DFT results

We ran rev-vdW-DF2 on CdPbO2 (P4mm) and found that its average electron effective mass is 0.43 m_0.
When TaW6Mo (P2/m, no. 10) ((001) biaxial strain, ε = -2%) is calculated with PET-OMAD-S (machine-learned potential), the average volume per atom is 15.6 Å³ per atom.
We ran GGA-PBEsol on Mg4Sb2O9 (P-3c1) (remark: doubtful: it includes the strain energy of another functional's geometry) and found that its ΔE_f is -2.27 eV per atom.
We ran DFT-LDA on Sr2HfZrO6 (I4/m, no. 87) and found that its calculated direct gap E_g,dir is 3.864 eV.
We ran GGA-PBEsol on Hg2STe (P3m1, no. 156) (uniaxial strain ∥ [0001]: +2%) and found that its calculated E_gap is 0.00 eV.
When Li2PbIn (Fm-3m, no. 225) is calculated with PBEsol+D3(BJ), the density of states within about 0.2 eV of the Fermi energy is 0.287 states/eV per atom and the mean Fermi speed is 12.31 10⁵ m/s.
We ran GFN1-xTB (tight binding) on Ti8C5 (R-3m) (-3.6% biaxial strain in the (0001) plane) and found that its strain-induced change in total energy is 36.14 meV atom⁻¹ and its mean in-plane normal stress in the tension-positive convention is -14.74 GPa.
When bcc cobalt is calculated with r2SCAN meta-GGA, the total magnetic moment per atom is 1.91 μ_B/atom. In experiments on Co (Im-3m), the saturation moment per atom is 1.41 μB (bcc).